Computed values

compound  space group  case  method  remark  result
Ti2VIr2CuGa2  P-4m2, No. 115  -  MACE-MPA-0 (machine-learned potential)  -  volume 14.3 Å³ per atom
BiTeI  P3m1, No. 156  -  PET-OMat-S+D3(BJ) (machine-learned potential)  -  volume 37.4 Å³ per atom
Ga2BNP2  Cm  -  HSE06  -  calculated band gap 1.04 eV
In3AlAsSb3  P3m1  on the lattice of Ga3AlAsSb3  r2SCAN  -  mean distance to the nearest neighbour 2.577 Å; mean distance from the In site to its 4 nearest neighbours 2.633 Å
WRu3Co2  P-6m2  -  PBEsol  -  calculated band gap 0.00 eV
LiNi4Sb  F-43m, No. 216  -  PET-OMat-S (machine-learned potential)  without LO-TO splitting  highest zone-center phonon 364 cm⁻¹
Y6InBiO2  Fm-3m  -0.5% uniaxial strain along [110]  PBEsol  -  density of states within about 0.2 eV of the Fermi level 0.887 states/eV per atom; energy relative to the unstrained cell 0.146 meV/atom; uniaxial stress, positive in tension -0.468 GPa
Ti3AuN  Pm-3m, No. 221  +3% (001) biaxial strain, out-of-plane dimension fixed  HISS  doubtful: the cells may be in different spin or electronic states, so their differences needn't come from the stated change  density of states within about 0.2 eV of the Fermi level 0.247 states/eV per atom; spin polarisation near the Fermi level 9.99 %; largest spin moment on one atom 0.734 μB; energy relative to the unstrained cell -12.40 meV/atom
MnP2  P6/mmm  -  WC  not the ground state  density of states within about 0.4 eV of the Fermi level 0.814 states/eV per atom; largest spin moment on one atom 3.597 μB
MgCd2HgS4  I-42m  +1% biaxial strain in the (001) plane  PET-OMat-S (machine-learned potential)  -  volume 25.7 Å³ per atom
CdZn6S7  R3m, No. 160  +1.8% shear deformation between [11-20] and [0001]  HSE06  without LO-TO splitting  highest zone-center phonon 346 cm⁻¹
MgHg2Zn3S6  P3m1, No. 156  pressurized to 1.5 GPa  PET-MAD-S 1.6 (machine-learned potential)  -  lowest optical phonon at the zone centre (negative if imaginary) 19.49 cm⁻¹